Sc2ZrSnN (space group P4/mmm) was studied in r²SCAN, where its bare Drude plasma energy equals 3.84 eV, its minimum principal-axis bare plasma energy ħω_p,min equals 3.59 eV, its lowest-energy plasmon equals 16.18 eV, its negative of the ratio of the real to the imaginary part of the permittivity at 633 nm equals 0.24, its solar absorptance αs (opaque) equals 49 % and its light transmittance τv of a 10 nm layer equals 43 %.

HfCu2P2 (space group P-3m1) was studied in r²SCAN (remark: metallic, and in good metals electrons carry most of the heat), where its electron thermal conductivity ke at 300 K (WF law) equals 30 W/(m K), its bulk-to-shear modulus ratio equals 1.99, its P-wave velocity VP equals 5.40 km/s, its sound velocity vT (shear mode) equals 2.96 km/s, its average speed of sound equals 3.30 km/s, its Debye temperature equals 397 K and its amorphous limit of the lattice thermal conductivity equals 1.0 W/(m K).

Within r²SCAN, BaIrZn2 (space group Cmcm) is found to have an electronic density of states at the Fermi level N(EF) of 0.66 per eV per atom.

Within r²SCAN, Ir3Sn7 (space group Im-3m) is found to have a reflectance at a wavelength of 450 nm of 53 %, a reflectance at a wavelength of 550 nm of 53 %, a reflectance at a wavelength of 633 nm of 49 % and a reflectance at a wavelength of 650 nm of 49 %.

Within r2SCAN+SOC, Rb4P2S6·6H2O (space group P21/c) is found to have an energy separation of the spin-split valence bands of 0.00 meV, a VB spin-splitting coefficient α of 0.00 eV Å, a conduction-band spin splitting of 0.00 meV and a k-linear conduction-band spin-splitting coefficient of 0.00 eV Å.

Y2ZrCo2 (space group P4/mbm) was studied in r²SCAN, where its Fermi-level DOS projected onto Y 4d orbitals (per eV per Y atom) equals 0.69, its Fermi-level DOS projected onto Zr 4d orbitals (per eV per Zr atom) equals 1.15 and its Fermi-level DOS projected onto Co 3d orbitals (per eV per Co atom) equals 0.67.

Within r2SCAN+rVV10, Fr2As2P (space group Fmmm) is found to have an average Bader volume per Fr atom of 45.3 Å3, an average Bader volume per As atom of 34.0 Å3 and an average Bader volume per P atom of 34.6 Å3.

ScPtGe (space group P63mc) was studied in r²SCAN, where its bare Drude plasma energy equals 4.82 eV, its minimum principal-axis bare plasma energy ħω_p,min equals 4.73 eV, its lowest-energy plasmon equals 15.81 eV, its solar absorptance αs (opaque) equals 50 %, its light transmittance τv of a 10 nm layer equals 26 % and its spectral extent of optical hyperbolicity equals 0.00 eV.